AlN, beryllium-vacancy pair (Be(Al)–V(Al)), charge -1, spin 3/2, about Cs symmetry, nucleus: Al with 4 N at 1.87 to 1.91 Å, 1.87 Å from the atom with the most spin, mean of 2 alike by HSE06 (remark: a state with opposed spins is lower; the ground state is unsure; the isotropic part lacks core polarization) → principal ²⁷Al hyperfine value (smallest in size) -9.71 MHz, principal ²⁷Al hyperfine value (middle in size) -10.4 MHz, principal ²⁷Al hyperfine value (largest in size) -10.8 MHz